Ta₄VSi₃ (I4/mcm, No. 140) by GGA-PBEsol → magnetic moment 0.00 μB/atom
GeTa₄O₁₂ (I4̄, No. 82) by r²SCAN → electronic permittivity by r2SCAN 4.39
Cu₂TiCl₆ (P1̄, No. 2) by r2SCAN+rVV10 → formation energy -1.34 eV/atom
ScZr₂TlB₅ (P3̄m1, No. 164) by r²SCAN → mean surface energy of the equilibrium shape 0.81 J/m², share of the equilibrium shape on its main form of face 76 %, elongation of the equilibrium shape 1
CuCd2InSe4 (Cm) by r2SCAN+rVV10 → magnetic moment 0.00 μB/atom
BaSi2S5 (Fd-3m) by r²SCAN → bulk modulus 32 GPa
Hf₂ZrTa₂FeOs₆Ir₃Al₅ (P1, No. 1) by HSE → computed least direct gap 1.20 eV, computed band gap with spin-orbit coupling 1.00 eV
BiAlSe₃ (Ama2, No. 40) by r2SCAN+rVV10 → magnetic moment 0.00 μB/atom
Ni₉SiTe₂ (P4̄m2, No. 115) by r²SCAN (remark: the magnetic order is undecided) → largest atomic moment 0.51 μB, magnetisation 0.24 T, size of the spin polarisation at Fermi level 28 %, lead of parallel spins over the best other order 0.0 meV per magnetic atom
ordered Mg₀.₇₅Zn₀.₂₅O (I4/mmm, No. 139) by r²SCAN → electronic permittivity by r2SCAN 3.41
Ba₂Mg₂As₂S (R3̄m, No. 166), neutral V_S, in the sulfur-rich limit by r2SCAN+rVV10 → formation energy 5.10 eV
Gd₈V₇O₂₄ (P1̄, No. 2), ion: Cu, by: interstitial, directions: 1 by a learned potential (on structures that it relaxed and DFT didn't) → migration barrier for interstitial Cu along the easiest path, by a learned potential 3.90 eV